First-principles data

Crystal & Space group & System & Functional & Result & experiment \\
\hline
(100)-oriented rutile-type SiO$_2$ surface & - & 10.5 Å film & HSE06@PBE & CBM depth below vacuum 3.3 eV & SiO2 (amorphous): electron affinity 0.9 eV (300 K, approximate) \\
ordered Sn$_{0.1}$Si$_{0.9}$ & No. 160 & $\mathrm{As_{Sn}}$, 1 in 4 & MACE-MPA-0 (machine-learned potential) & ΔE$_{sub}$ -0.5 eV & - \\